Cu2Ga2STe3 (space group C2) (-1% biaxial strain in the (001) plane) was studied in PET-MAD-S 1.6 (machine-learned potential), where its elastic strain energy equals 1.440 meV per atom and its average in-plane stress (tensile positive) equals -0.924 GPa.

Within PBEsol, Ti2Ni2GeSi (space group #160) (remark: without LO-TO splitting) is found to have a top zone-centre optical mode of 347 1/cm.

Within r2SCAN, WS3 (space group #51) is found to have a ρ_calc of 3.890 g/cm3, an average nearest-neighbor distance ⟨d_NN⟩ of 2.219 Å, a lattice parameter a of 9.108 Å, a b-axis lattice constant of 4.304 Å, a unit-cell parameter c of 6.098 Å and an average distance from the S site to its first coordination shell of 2.274 Å.

HfTaIn4 (space group #123) was studied in MACE-MPA-0 (machine-learned potential), where its G_VRH equals 29.27 GPa, its isotropic Young's modulus in the Voigt–Reuss–Hill (VRH) scheme equals 79.36 GPa, its stiffness matrix element C11 equals 105.0 GPa, its stiffness matrix element C12 equals 82.63 GPa, its stiffness matrix element C13 equals 61.67 GPa and its stiffness matrix element C33 equals 229.2 GPa.

Within PBEsol on HSE06 bands with spin–orbit coupling, CdZn2S2Se (space group #119) is found to have an isotropic average of the electron mobility at T = 300 K of 473.4 cm² V⁻¹ s⁻¹, an electron mobility perpendicular to the c axis at 300 K of 471.0 cm² V⁻¹ s⁻¹, a μ_e,∥c (300 K) of 478.1 cm² V⁻¹ s⁻¹, a direction-averaged hole drift mobility at 300 K of 52.27 cm² V⁻¹ s⁻¹, a hole mobility perpendicular to the c axis at 300 K of 58.65 cm² V⁻¹ s⁻¹ and a 300 K hole mobility along the crystallographic c axis of 39.52 cm² V⁻¹ s⁻¹.

RbKLiP (space group #186) was studied in PBEsol, where its volume per atom equals 31.6 A^3/atom.

Within r2SCAN, TiSiO4 (space group #65) is found to have a computed electronic band gap of 1.49 eV.

Within TASK, Ga5As4Sb (space group #119) is found to have a computed minimum direct band gap of 1.076 eV.

Within r2SCAN+SOC, HfNb5Pd2 (space group #71) (biaxial ε_∥ = +2%, (100) plane) is found to have a near-Fermi-level density of states (DOS, window half-width ≈ 0.2 eV) of 1.047 states/eV per atom, an elastic strain energy of 4.839 meV per atom and an average in-plane stress (tensile positive) of 2.355 GPa.

FeB2O4 (space group #15) was studied in HSE06 (remark: not the ground state), where its formation energy per atom equals -2.25 eV atom⁻¹.

Within LDA, Cu3Au-type TaIr3 (at p = 2 GPa) is found to have a wavenumber of the lowest-lying optical phonon at the Brillouin zone centre (negative if imaginary) of 133.4 1/cm.

Within r2SCAN+D3(BJ), ZrSe2I2 (space group #12) (under biaxial strain of +2% in the (001) plane, other dimensions fixed) is found to have a wavenumber of the lowest-lying optical phonon at the Brillouin zone centre (negative if imaginary) of 42.41 1/cm.

Cu2Ga2SeS3 (space group #5) was studied in LDA, where its formation energy per atom equals -0.62 eV atom⁻¹.

Within HSE06, CsScC2S6 (space group #148) is found to have a computed minimum direct band gap of 2.233 eV.

Within HSE06+D3(BJ), AlSiS (space group #166) (under biaxial strain of +1.5% in the (0001) plane, other dimensions fixed) is found to have a computed minimum direct band gap of 2.207 eV.

PdAlSn (space group #216) was studied in HSE06, where its B_0 equals 107 GPa.